| Formula | System | Theory | Remark | Result |
|---|---|---|---|---|
| substitutional Na atom occupying the Li site at the (11-20) wall between 180° domains in R3c LiNbO3 | Y wall, defect charged 0, at (0.25, 0.25, 0.25) of the rhombohedral cell of the unpolarized parent, 82 Å² of wall for each defect | r2SCAN on r2SCAN+rVV10 geometries | not checked against measurements | migration barrier for the domain-wall step through the defect, easier direction 0.148 eV; E_b (wall step through the defect, harder direction) 0.195 eV; overall DW propagation barrier across the defect site (easier direction) 0.241 eV; E_a for domain-wall motion past the defect (overall, hard direction) 0.262 eV; activation energy for motion of an equal area of pristine domain wall 0.214 eV |
| amorphous Al2O3 on amorphous SiO2 | O atom (bonded to 3 Al at 1.79 to 1.90 Å; 3.4 Å from the defect's centre; 3.8 Å into the amorphous Al2O3 from the interface) at an O vacancy (charge +2; 4.4 Å into the amorphous Al2O3 from the interface) in a stack | PBEsol ΔSCF on HSE06 geometries | atoms' shifts narrowly missed their lab check; one small model of the interface; includes a wider rearrangement of the stack | O 1s chemical shift relative to the same atom in the absence of the defect 1.04 eV; initial-state term of ΔE_B(O 1s) relative to the same atom in the defect-free model 0.97 eV; final-state component of the O 1s CLS vs. the same atom in the defect-free cell 0.07 eV |
| the gas-phase reaction [In(OH)3]2 → 2 In(OH)3 | - | a collision-limit estimate on CCSD(T)//PBE0-D3(BJ) | not checked against measurements | log10 of the upper-bound first-order rate constant (s⁻¹) in the high-pressure limit at 200 °C -5.0; log10 of the upper-bound first-order rate constant (s⁻¹) in the high-pressure limit at 300 °C -1.0; log10 of the upper-bound first-order rate constant (s⁻¹) in the high-pressure limit at 400 °C 1.8 |
| the reaction cyclo[C(C)CHCHCHCH]* → cyclo[C(C)CCHCHCH]* + H* on Ir(211) | - | RPBE//rev-vdW-DF2 | not checked against measurements | ΔE of reaction with adsorbates at infinite separation -0.03 eV |
| Ru(0001), with a quarter layer of O in hcp hollows (2×2) | C atom (bonded to 2 O and C) of intact adsorbed EtCOOH, coverage 0.99 per nm² | r2SCAN ΔSCF on r2SCAN+rVV10 geometries | its lab check passed, but had no case like this | E_B(C 1s) (E_F = 0, calibrated to one experimental line) 287.59 eV |
| cerium-doped tetragonal-phase ZrO2 (P42/nmc), doping level 37.5% of cation sites | zero external stress, random alloy modelled by one Zr20Ce12O64 SQS | r2SCAN+rVV10 | not checked against measurements | arithmetic mean of the Voigt and Reuss bulk moduli 156 GPa; polycrystalline shear modulus in the Hill approximation 62 GPa |
| a-SiO2 (4.1 OH/nm²) | reaction C3H9OSi* + H* → C3H10OSi at a full inhibitor layer of hexamethyldisilazane (bound by SiMe3(NHSiMe3) + H* → SiC3H9* + SiC3H11N; 2.8 per nm²), surface cell area 1.45 nm² | transition-state theory on HSE06-D3(BJ)//r2SCAN+rVV10 | r2SCAN+rVV10 missed its lab check on layers' densities and losses; one patch of a glass that a learned potential made; the slab has a lower form; with estimated vibrations | Arrhenius activation energy for desorption of the gaseous product at 250 °C 0.63 eV; decadic logarithm of the rate constant for release of the gaseous product from the surface in s⁻¹ at 250 °C 11.3 |
| one He atom on free-standing pristine hexagonal bilayer SiO2 | at the transition state for passing through | HSE06-D3(BJ) on r2SCAN+rVV10 geometries | - | calculated E_gap(Γ) for a sheet supercell of 84 atoms 7.37 eV |
| gaseous Ir(EtCp)(C2H4)2⁺ | doublet, cation of: (ethylcyclopentadienyl)bis(ethylene)iridium | ωB97X-D3(BJ) | - | lowest Hirshfeld spin population on one ethylene ligand 0.12; highest Hirshfeld spin population on one ethylene ligand 0.13 |
| alpha′-Ag3In | orientation-averaged, single crystal, diffuse surface scattering (p = 0) | r2SCAN + a Boltzmann size-effect model | not checked against measurements; its bulk resistivity comes from a calculation that missed its lab check | thin-film resistivity at 295 K and 5 nm thickness 14.2 μΩ·cm; thin-film resistivity at 295 K and 10 nm thickness 10.1 μΩ·cm; thin-film resistivity at 295 K and 20 nm thickness 7.90 μΩ·cm; thin-film resistivity at 295 K and 50 nm thickness 6.50 μΩ·cm |
| substitutional nitrogen impurity (N_O) in low-density (4.75 g cm⁻³) amorphous InGaZnO4 | O site, d(In–O) = 2.11, 2.14, 2.26 Å in the defect-free cell | HISS | a learned potential made the glass; not checked against measurements, and a related check on crystals missed; one site in one model | reaction energy E_r for occupying the vacant O site from ½N2 (charge state going from 0 to -1, electron chemical potential at the CBM, negative if downhill) 0.74 eV; reaction energy E_r for occupying the vacant O site from ½N2 (charge state going from +2 to -1, electron chemical potential at the CBM, negative if downhill) -0.99 eV |
| wurtzite AlN with Zn on 8.33% of the cation sites and V on 4.17% of the cation sites | stress-free, one quasi-random Al42Zn4V2N48 cell | r2SCAN+rVV10 | - | average AIM (Bader) charge of Al 2.50 e; average AIM (Bader) charge of Zn 1.10 e; average AIM (Bader) charge of V 2.00 e; average AIM (Bader) charge of N -2.36 e |